Computed values

a shorted capacitor of polar (Pca21) Hf0.5Zr0.5O2 (001) on Ti-ended TiN(111) and under Al(111), 8 cation planes thick, ordered alloy, rock-salt TiN and fcc Al strained to fit the film, abrupt single-domain model, polarization counted from cubic fluorite, at the bottom electrode
functional: RPBE on r2SCAN+rVV10 geometries
remark: the same calculation in r2SCAN+rVV10 missed its lab check; the top electrode is strained by up to 6.9%; an electrode reconstructed; includes any change in the interface's bonding
n-type SBH difference between polarization states (away from minus toward the electrode): 0.61 eV

rhombohedral GaInZnO$_4$ (R3m), substitutional vanadium impurity at the In site, ordered supercell, q = +1, 1 unpaired e⁻, free carriers excluded as phonon scatterers, 1×10²⁰ defects/cm³, averaged over all directions
functional: PBEsol (partly with r2SCAN force constants) + T-matrix and Boltzmann transport
remark: the same calculation in r2SCAN missed its lab check on dopants that give free carriers; leaves out scattering by the defect's spin or reorientation; the change in the bonds probably reaches beyond the atoms calculated; the real, disordered material conducts heat much less well; sensitive to a small gap between the defect's levels
phonon thermal conductivity at room temperature with the defect's mass mismatch but unchanged force constants: 21.7 W m⁻¹ K⁻¹

cubic BAs (F-43m), Zn substituting for B at the (111) coherent twin boundary, rotational twin, q = -1, referenced to the corresponding bulk site on the polar fault's low-energy side
functional: r2SCAN (VASP)
remark: not checked against measurements; uncertain by about 0.005 eV from the potential step across the fault
site energy E$_{site}$ in hexagonal (ABA) stacking at a distance of 1.1 Å from the central plane of the fault in the anion-face direction: -0.092 eV
segregation energy in a cubic-stacked layer 1.7 Å from the fault centre towards the cation face: -0.067 eV
site energy at 3.8 Å from the fault center toward the anion face (cubic stacking): 0.048 eV
segregation energy in a cubic-stacked layer 4.5 Å from the fault centre towards the cation face: 0.009 eV
site energy at 6.6 Å from the fault center toward the anion face (cubic stacking): 0.027 eV

additional C atom in a-Ta$_{50}$N$_{32}$O$_{18}$, ensemble average over cells
functional: r²SCAN
remark: not checked against measurements; a most stable site has a host atom moved to another place, and a lower one may have been missed; a cell of the glass isn't fully settled; the settled glass's own saddles weren't calculated, which makes the barrier unsure; leaves out a cell with no converged saddle; a learned potential made the glass
quantum zero-point correction to the diffusion activation energy: -0.03 eV

rock-salt PbSe (Fm-3m), Sn on Se's site
functional: r2SCAN+rVV10
tin Bader net charge at a total defect charge of +4: 0.73 e
tin Bader net charge at a total defect charge of 0: -0.30 e
tin Bader net charge at a total defect charge of -1: -0.50 e
tin Bader net charge at a total defect charge of -2: -0.63 e

near-interfacial Si-site C in the SiO$_2$/4H-SiC(11-20) system, layer: amorphous SiO$_2$, distance from interface 2: 2.1 Å, bonded atoms: 4 O
functional: HSE
remark: one site in one model; not converged with the cell's size; this method missed its lab check
effective U for charge state +1: 0.58 eV

orthorhombic Si$_2$N$_2$O (Cmc2$_1$), substitutional F impurity at the O site neighboring a substitutional B impurity at the Si site, charge -1, spin 1/2, about C1 symmetry, nucleus: N with 3 Si at 1.69 to 1.79 Å, 1.79 Å from the atom with the most spin
functional: HSE
remark: this charge is never the stable one
isotropic hyperfine parameter A$_{iso}$ of ¹⁴N: 10.2 MHz
¹⁴N dipolar HFCC A$_{dip}$ (A∥ = A$_{iso}$ + 2A_dip): 1.26 MHz
¹⁴N NQCC: -2.19 MHz
asymmetry parameter η: 0.08
Voronoi atomic spin population ρ: 0.027 electrons
atomic s spin population ρ$_s$ (PAW sphere): 0.003 electrons

SiO$_2$ on (110)-oriented Si$_{0.75}$Ge$_{0.25}$ strained to match the silicon lattice, O atom (bonded to 2 Si at 1.62 Å with an angle of 132°; 3.3 Å from the defect's centre; 2.4 Å into the amorphous SiO2 from the interface) at a Si dangling bond (backed by three Si, a centre of the Pb family) with added F (charge 0; 0.1 Å into the Si0.75Ge0.25 from the interface) in a stack
functional: HSE
remark: one small model of the interface
ground-state intrinsic atomic orbital charge q$_{IAO}$ of O: -0.91 e

diamond (C), Li on a lattice site, charge state 0, total spin 3/2, approximate point group C3v
functional: PBEsol on HSE06 geometries
spin population summed over all C atoms: 2.70 electrons
spin population summed over all Li atoms: 0.30 electrons

In vacancy in the interface region of Al$_2$O$_3$ on In-terminated InP(001), d = 1.2 Å from interface 1 on the InP side, upper InP (001) face with cation termination contacting Al$_2$O$_3$, 2×O + 2×P coordination
functional: HSE
remark: one site in one model
net spin magnetic moment in charge state +1: 0.00 Bohr magnetons
closest O···P approach across the vacancy at charge state +1: 1.59 Å

inward diffusion of B at the Cu(110) surface, 1.8 B atoms/nm², from its most stable site on the surface to that up to 2.15 Å deep
functional: rev-vdW-DF2
remark: not checked against measurements; the saddle leads to a state with a displaced host atom
overall barrier height excluding zero-point energy: 0.25 eV
zero-point energy correction to the barrier: -0.02 eV
frequency prefactor evaluated at 300 °C: 7.1e+12 s⁻¹

antiferrodistortive TiSrO$_3$, substitutional Pd impurity at the Ti site, charge -1, spin 1/2, about C1 symmetry, nucleus: O with 1 Ti at 1.89 Å, 1 Pd at 2.00 Å and 4 Sr at 2.63 to 2.89 Å, 2.0 Å from the atom with the most spin
functional: HSE
remark: some of the distortion may be the host's own
smallest-magnitude principal value of the ¹⁷O hyperfine tensor: -13.8 MHz
¹⁷O A-tensor eigenvalue of intermediate magnitude: -13.9 MHz
¹⁷O principal hyperfine coupling constant (largest in magnitude): -22.0 MHz
core contribution to the ¹⁷O Fermi contact term: 1.57 MHz

N on O's site near the interface of amorphous HfO2 on amorphous In3GaZn2O8, 0.5 Å into the amorphous In3GaZn2O8 from interface 1, at a site bonded to 1 Ga + 1 Hf + 1 Zn
functional: r²SCAN
remark: one site in one model; a metastable level in HSE06; the glass itself may hold the carrier; includes a wider rearrangement of the stack; not converged with the cell's size; the same calculation in HSE06 missed its lab check
(+3/+2) charge transition level above the a-In$_3$GaZn$_2$O$_8$ VBM: 0.89 eV
(+2/+1) charge transition level above the a-In$_3$GaZn$_2$O$_8$ VBM: 0.67 eV

aluminum ad-atom on a free-standing SnO sheet one layer thick
functional: rev-vdW-DF2
remark: the same atoms are lower as another defect; an unsure charge correction; such values missed their lab check
E(-/2-) - E$_{VBM}$: 3.91 eV
E$_{CBM}$ - E(-/2-): -0.86 eV
defect level ε(-1/-2) with respect to the vacuum level: -1.67 eV

formation of CoH(CH$_3$)(CO)$_3$ from Co(CO)$_3$ and CH$_4$ by gas-phase oxidative addition
functional: r2SCAN-D4//ωB97X-D3(BJ)
remark: the same calculation in ωB97M-V missed its lab check on transition metals' reaction enthalpies; a species has a lower, rearranged form
enthalpy change from reactants to products at 298 K: 61.6 kJ mol⁻¹

Si dangling bond back-bonded to two Si and one O near the Al$_2$O$_3$/Si(001) interface, 0.6 Å into the Si from interface 1, the upper (001) face of Si against Al2O3, total charge 0, reaction: Si-H → bare Si + H on a nearby anion
functional: HISS + transition-state theory with a kT/h prefactor
remark: one path at one site in one model; the same calculation in HSE06 missed its lab check
base-10 logarithm of the zero-point-corrected forward rate in s⁻¹ at 125 °C: -13.9
base-10 logarithm of the zero-point-corrected forward rate in s⁻¹ at 400 °C: -2.7

cation-codoped polar orthorhombic HfO$_2$ containing Si (3.12% of cation sites) and Sn (3.12% of cation sites), stress-free, single Hf$_{30}$SiSnO$_{64}$ special quasirandom structure, collective polarization reversal through the nonpolar tetragonal intermediate
functional: r2SCAN+rVV10
remark: this method missed its lab check; the tetragonal structure is distorted; real films switch at far lower fields
intrinsic coercive field for forward switching, from the steepest slope of the energy path: 13.9 MV/cm
E$_c$,int from the path's maximum slope, backward direction: 14.9 MV/cm

trigonal Te (P3$_1$21), Al in an interstitial position
functional: HSE
remark: a lower state may be missing; a charge may not be stable; a further charge may be stable; this method missed its lab check
lowest charge state that is stable: -1 e

gas-phase dissociative electron attachment e⁻ + Se(NEtMe)2 → Se(NEtMe)⁻ + NEtMe
functional: B2GP-PLYP-D3(BJ)//ωB97X-D3(BJ)
remark: not checked against measurements
minimum energy thermochemically required for the reaction at 0 K: 0.34 eV

amorphous mixed oxide of indium, gallium and zinc in the atomic proportions 1:1:4, O atom (bonded to 1 In, 2 Ga and 1 Zn at 1.86 to 2.17 Å), undefected host, quenched structure no. 6
functional: HSE06 on r2SCAN geometries
remark: such values missed their lab check; a learned potential made the glass
NQCC C_Q for ¹⁷O: -2.44 MHz

(01-12) InF$_3$, ligand transfer F* + SiBr4 → Br* + SiFBr3, which hands Br to a top In atom (originally bonded to 6 F), simulation cell with a 1.17 nm² cross-section parallel to the surface
functional: transition-state theory on rev-vdW-DF2//r2SCAN+rVV10
remark: r2SCAN+rVV10 missed its lab check on barriers
log10(rate/s⁻¹) per free site, from the gas at 1 Torr and 150 °C: 0.9
log10(rate/s⁻¹) per free site, from the gas at 1 Torr and 250 °C: 0.8
log10(rate/s⁻¹) per free site, from the gas at 1 Torr and 350 °C: 0.8
log10 k$_{ads}$→TS (s⁻¹) at 150 °C, adsorbed state as reactant: 9.0
log10 k$_{ads}$→TS (s⁻¹) at 250 °C, adsorbed state as reactant: 9.7
log10 k$_{ads}$→TS (s⁻¹) at 350 °C, adsorbed state as reactant: 10.1

free-standing (101) slab of tetragonal (P42/nmc) Hf$_{0.5}$Zr$_{0.5}$O$_2$ with 6 cation layers, Miller indices for a 3.6 × 3.6 × 5.2 Å cell, alternating Hf and Zr planes, unpassivated, 2 Nd_Hf + 1 V_O per 45 Å² cell, dopants in the subsurface cation layer
functional: r2SCAN+rVV10
remark: not checked against measurements; the doped film is only metastable
Nd dopant solution energy vs. hexagonal Nd$_2$O$_3$ taken in and monoclinic HfO$_2$ expelled: -0.593 eV per Nd
E$_{vac}$ offset change vs. undoped film (dopant-side face − far face): -1.29 eV

tetragonal ordered Mg$_{0.5}$Zn$_{0.5}$Se (P-4m2), substitutional Ge impurity at the Mg site, atomically ordered alloy
functional: DD-RSH-CAM
remark: a charge may not be stable
emission FWHM at room temperature for hole capture in charge state +1: 0.48 eV

CF adsorbed on bare monoclinic ZrO2(-111), coverage 0.75 per nm², reacted: split into C (on O and Zr) and F (on Zr), 1 C-F bond opened
functional: RPBE-D3//r2SCAN+rVV10
remark: not checked against measurements; other products may be lower
energy change on reactive adsorption of the gas-phase molecule (negative if exothermic): -3.55 eV